adsorbed CH$_{3}$C(CH$_{2}$)CH$_{3}$ on Hf/N-terminated HfN(100) by detailed balance with unit sticking on optB88-vdW//rev-vdW-DF2 (remark: the same calculation in rev-vdW-DF2 missed its lab check on binding energies) => log10(k$_{des}$/s⁻¹) at 200 °C 5.1, log10(k$_{des}$/s⁻¹) at 300 °C 7.2, log10(k$_{des}$/s⁻¹) at 400 °C 8.6
amorphous indium gallium zinc oxide with an atomic ratio of In:Ga:Zn = 5:1:6, O atom (bonded to 3 In at 2.01 to 2.07 Å), defect-free, quenched sample 5 by r2SCAN (remark: such values missed their lab check; a learned potential made the glass) => NQCC C_Q for ¹⁷O 5.19 MHz, electric-field-gradient (EFG) asymmetry η 0.36
one additional O atom incorporated in an amorphous Ru$_{46}$W$_{28}$N$_{26}$ matrix, in one cell, at the highest saddle of the easiest endless path, with nearby atoms W 1.95, Ru 1.98, Ru 2.00 Å away, without zero-point energy by r2SCAN (remark: not checked against measurements; the glass itself settled at a site, which makes this unsure; a most stable site has a host atom moved to another place, and a lower one may have been missed; for H in metallic glasses such barriers are mostly above the measured ones; a learned potential made the glass) => diffusion activation energy 2.11 eV
Ir [#225], Ar bound to a monovacancy, Ar next to 12 Ir, including the vacancy's formation, Ar taken from Ar gas by PBEsol on rescaled r²SCAN geometries (remark: not checked against measurements) => heat of solution without zero-point correction 8.23 eV, ZPE-corrected solution energy (ZPE from r2SCAN) 8.26 eV